Computed values

Q: What does r2SCAN+rVV10 give for an inhibitor layer of 1-hexyne (bound by BuCCH → C6H9* + ½ H2) on bare (110) face of tungsten (A = 1.48 nm², θ = 0.7 molecules nm⁻²)?
A: The E_vac − E_F is 4.43 eV.

Task: estimate the rev-vdW-DF2 result for a layer of atomically adsorbed Br on the (010) facet of ScSi terminated by scandium and silicon (indexed with c < a < b) (lateral cell area: 1.16 nm²) (remark: the program warned about an electronic state).
Answer: eΦ at an adsorbate coverage of 5.2 per nm² 5.28 eV, Δq_Bader per adsorbate (mean, negative for electron gain) at 5.2 nm⁻² -0.65 e, eΦ at an adsorbate coverage of 6.0 per nm² 5.49 eV, Δq_Bader per adsorbate (mean, negative for electron gain) at 6.0 nm⁻² -0.63 e, eΦ at an adsorbate coverage of 6.9 per nm² 5.64 eV and Δq_Bader per adsorbate (mean, negative for electron gain) at 6.9 nm⁻² -0.62 e

Q: What does PBEsol on rescaled r2SCAN geometries give for a free-standing 1.26 nm diameter [110] nanowire of MoSi2 (No. 139) (42 atoms per unit cell, composition Mo14Si28) (remark: this method missed its lab check on elements' work functions)?
A: The WF is 4.36 eV.

Task: estimate the rev-vdW-DF2 result for adsorbed CH3 on the (211) surface of rhodium (lateral cell area: 1.07 nm²).
Answer: eΦ at an adsorbate coverage of 0.9 per nm² 4.92 eV, Δq_Bader per adsorbate (mean, negative for electron gain) at 0.9 nm⁻² -0.17 e, eΦ at an adsorbate coverage of 2.8 per nm² 4.55 eV, Δq_Bader per adsorbate (mean, negative for electron gain) at 2.8 nm⁻² -0.19 e, eΦ at an adsorbate coverage of 5.6 per nm² 4.55 eV and Δq_Bader per adsorbate (mean, negative for electron gain) at 5.6 nm⁻² -0.17 e

Q: What does rev-vdW-DF2 give for an adlayer of CH3 on Si-terminated TiSi(210) (axes b < c < a) (0.97 nm² cell) (remark: the surface itself rearranges)?
A: The eΦ at an adsorbate coverage of 10.3 per nm² is 4.17 eV and the Δq_Bader per adsorbate (mean, negative for electron gain) at 10.3 nm⁻² is -0.60 e.

Task: estimate the rev-vdW-DF2 result for an adlayer of dmbd on Ru(10-15) (1.69 nm² cell, dmbd: 2,3-dimethylbutadiene).
Answer: eΦ at an adsorbate coverage of 0.6 per nm² 4.46 eV, Δq_Bader per adsorbate (mean, negative for electron gain) at 0.6 nm⁻² -0.36 e, eΦ at an adsorbate coverage of 1.2 per nm² 4.11 eV, Δq_Bader per adsorbate (mean, negative for electron gain) at 1.2 nm⁻² -0.41 e, eΦ at an adsorbate coverage of 1.8 per nm² 3.95 eV and Δq_Bader per adsorbate (mean, negative for electron gain) at 1.8 nm⁻² -0.40 e

Q: What does rev-vdW-DF2 give for single Nb atom on S-deficient freestanding monolayer 1H-TaS2, one S atom removed from the top surface (adsorbed from above, 47-atom sheet supercell)?
A: The Φ (atom side) is 5.47 eV.

Q: What does rev-vdW-DF2 give for adsorbed CH3 on the (111) surface of molybdenum (lateral cell area: 1.2 nm²)?
A: The eΦ at an adsorbate coverage of 7.5 per nm² is 3.88 eV, the Δq_Bader per adsorbate (mean, negative for electron gain) at 7.5 nm⁻² is -0.49 e, the eΦ at an adsorbate coverage of 9.2 per nm² is 4.30 eV, the Δq_Bader per adsorbate (mean, negative for electron gain) at 9.2 nm⁻² is -0.45 e, the eΦ at an adsorbate coverage of 10.0 per nm² is 4.35 eV and the Δq_Bader per adsorbate (mean, negative for electron gain) at 10.0 nm⁻² is -0.44 e.